Calculated properties

With WC, we obtain for cubic CsRbHgTe (space group F$\bar{4}$3m) an elastic modulus C$_{44}$ of 10.87 GPa, a ν$_{VRH}$ of 0.280, a speed of sound (longitudinal, polycrystalline) of 2.078 km s⁻¹, a transverse elastic wave velocity in the polycrystal of 1.149 km s⁻¹, a Debye temperature derived from elastic moduli of 111.2 K and a median energy of optical excitations of 2.862 eV. With MACE-MPA-0 (machine-learned potential), we obtain for tetragonal LiZn$_2$ScSe$_4$ (space group I$\bar{4}$2m) an elastic modulus C$_{44}$ of 18.78 GPa, a ν$_{VRH}$ of 0.339, a speed of sound (longitudinal, polycrystalline) of 3.818 km s⁻¹, a transverse elastic wave velocity in the polycrystal of 1.886 km s⁻¹ and a Debye temperature derived from elastic moduli of 215.6 K.